{"compound": "L12 Pd3Fe", "method": "PBE", "ρ [g cm⁻³]": 10.58, "mean nearest-neighbour (NN) spacing [Å]": 2.751, "unit cell dimension a [Å]": 3.890, "average distance from the Pd site to its 12 nearest neighbors [Å]": 2.751, "experiment": "a = 3.84 Å (L1_2 (AuCu3 type))"}
{"compound": "CoAg", "space_group": "Pmma", "method": "EAM (force field)", "energy relative to the ordered P-6m2 structure [meV/atom]": -20.41}
{"compound": "PbSe", "system": "sheet", "method": "PET-OMat-S (machine-learned potential)", "lowest optical-branch frequency at the BZ center (negative for an imaginary mode) [cm-1]": 29.98}
{"compound": "PtPdTe2Se2", "space_group": "Pm", "system": "+2.4% uniaxial strain along [010]", "method": "LAK", "density of states N(E) averaged over approximately EF ± 0.2 eV [states/eV per atom]": 0.363}
{"compound": "cubic perovskite KSnI3", "method": "r²SCAN", "remark": "doubtful: the k-mesh, or the interpolation on it, may be too coarse; without LO-TO splitting", "highest optical phonon frequency at Γ [cm-1]": 33}
{"compound": "NiAuSn6Bi2", "space_group": "C2", "method": "r2SCAN+rVV10", "density of states N(E) averaged over approximately EF ± 0.2 eV [states/eV per atom]": 0.428}
{"compound": "Cd5HgTe6", "space_group": "P3m1", "method": "PBE", "direction-averaged hole mass mh (harmonic mean) [m_0]": 0.122}
{"compound": "Y4PN3", "space_group": "Pm-3m", "method": "PBE", "cell volume per atom [A^3/atom]": 16.9}
{"compound": "Al4TeSeS2", "space_group": "P3m1", "method": "PBE+D3(BJ)", "remark": "doubtful", "average high-frequency dielectric constant": 6.929}
{"compound": "Eu3FeO", "space_group": "Pm-3m", "system": "biaxial ε∥ = -3%, (110) plane", "method": "PBEsol", "magnetic moment per atom [μ_B/atom]": 4.71}
{"compound": "InSbSeTe2", "space_group": "C2/m", "method": "LDA", "ΔHf [eV/atom]": -0.25}
{"compound": "Sc3CoC4", "space_group": "Immm", "system": "-3% [100] uniaxial strain", "method": "SCAN", "calculated band gap Eg [eV]": 0.00, "experiment": "unstrained Sc3CoC4 (Immm): band gap 0 eV (a metal, no gap)"}